DFT results

r²SCAN run on germanium dangling bond with three germanium neighbors after fluorine addition, close to the interface of GeO2 with Ge(001), 1.4 Å into the Ge from interface 2 (remark: one site in one model; the site was built around H, so may be tight; a lower structure may be missing; not checked against measurements) finished: BE w.r.t. interstitial F at 7.5 Å into Ge (BE > 0 if bound, E_F = E_VBM of Ge) = 1.50 eV, energy released on capture of an interstitial F atom from 7.5 Å inside the Ge with the Fermi level midway between the VBM and CBM of Ge = 1.24 eV, binding energy relative to interstitial F at a depth of 7.5 Å in the Ge (positive if bound) with the Fermi level at the Ge conduction band minimum = 0.97 eV